## InAlF6 [R-3], at 600 K
r²SCAN results
ω at 50% κph accumulation: 53 1/cm
ω at 90% κph accumulation: 236 1/cm

## I4 S1 Tl6 [P4/mnc]
r2SCAN+rVV10 results
phonon cutoff frequency: 210 1/cm
frequency of the highest longitudinal optical (LO) mode at the Γ point: 203 1/cm
⟨ωph⟩: 62 1/cm
Debye temperature θD from the average phonon frequency: 118 K
largest frequency gap in the phonon band structure: 67 1/cm
vibrational zero-point energy: 11.5 meV/atom

## Hg1 Sn1 Te4 Tl2 [I-42m]
r2SCAN+rVV10 and r2SCAN results
remark: signs depend on the cell's orientation
piezoelectric modulus d14: 9.7 pC/N
piezoelectric modulus d36: 10.2 pC/N

## Cl8 Mn3 Tl2 [C2/m]
r2SCAN+U+rVV10 results
vibrational free energy at 50 K: 24 meV/atom
vibrational free energy at 100 K: 17 meV/atom
vibrational free energy at 200 K: -8 meV/atom
vibrational free energy at 298 K: -45 meV/atom
vibrational free energy at 600 K: -202 meV/atom
vibrational free energy at 1000 K: -470 meV/atom